{"formula": "trigonal MgAs2O6", "sg": "No. 162", "case": "ε_[11-20] = -0.8%, uniaxial", "xc": "r²SCAN", "remark": "without LO-TO splitting", "highest zone-center phonon [cm⁻¹]": 757}
{"formula": "rhombohedral Pt2Cu3", "sg": "No. 166", "case": "(0001) biaxial strain, ε = +1.2%", "xc": "SevenNet-l3i5 (machine-learned potential)", "remark": "without LO-TO splitting", "highest zone-center phonon [cm⁻¹]": 253}
{"formula": "orthorhombic ordered Ge0.25Sn0.625Si0.125", "sg": "No. 35", "case": "(001) biaxial strain, ε = +3%", "xc": "GFN1-xTB (tight binding)", "remark": "doubtful: it relaxed to a cell whose proportions differ from the given one's by over 8%; without LO-TO splitting", "highest zone-center phonon [cm⁻¹]": 354}
{"formula": "cubic Ti3Pt", "sg": "No. 223", "case": "P = 4.5 GPa", "xc": "HSE06", "remark": "without LO-TO splitting", "highest zone-center phonon [cm⁻¹]": 316}
{"formula": "monoclinic Hf2TiS5Se", "sg": "No. 8", "case": "ε_[100] = +3%, uniaxial", "xc": "r2SCAN+D3(BJ)", "remark": "without LO-TO splitting", "highest zone-center phonon [cm⁻¹]": 344}
{"formula": "tetragonal LaHfCu2", "sg": "No. 123", "xc": "GGA-PBEsol", "remark": "without LO-TO splitting", "highest zone-center phonon [cm⁻¹]": 158}
{"formula": "cubic AlTe", "sg": "No. 225", "case": "at the lattice parameters of GaTe", "xc": "r²SCAN", "remark": "without LO-TO splitting", "highest zone-center phonon [cm⁻¹]": 118}
{"formula": "rhombohedral Na2SnGeCl6", "sg": "No. 146", "xc": "GGA-PBEsol", "remark": "without LO-TO splitting", "highest zone-center phonon [cm⁻¹]": 267}
{"formula": "orthorhombic V2Al", "sg": "No. 63", "xc": "r²SCAN", "remark": "without LO-TO splitting", "highest zone-center phonon [cm⁻¹]": 392}
{"formula": "rhombohedral CaLa2Ir", "sg": "No. 160", "case": "P = 6 GPa", "xc": "HSE06", "remark": "without LO-TO splitting", "highest zone-center phonon [cm⁻¹]": 163}
{"formula": "tetragonal HfIr2Ga", "sg": "No. 139", "case": "(001) biaxial strain, ε = -2.4%", "xc": "r²SCAN", "remark": "without LO-TO splitting", "highest zone-center phonon [cm⁻¹]": 213}
{"formula": "tetragonal ordered Ga0.8Al0.2As", "sg": "No. 82", "xc": "r²SCAN", "remark": "without LO-TO splitting", "highest zone-center phonon [cm⁻¹]": 351}